- ZrTiO$_4$ (P2$_1$2$_1$2), (010) surface plane, slab thickness = 7.7 Å: DFT (PBE) surface energy per unit area 1.12 J m⁻²